crystal  functional  remark  minimum energy thermochemically required for the reaction at 0 K [eV]
the gas-phase dissociative electron attachment e⁻ + TaCl2(OH) → TaCl(OH)⁻ + Cl  r2SCAN-D4//ωB97X-D3(BJ)  not checked against measurements; a ground state's spin is unsure  4.17
gas-phase dissociative ionization e⁻ + SiCpH2 → SiH2⁺ + Cp + 2 e⁻  B2GP-PLYP-D3(BJ)//ωB97X-D3(BJ)  not checked against measurements  11.03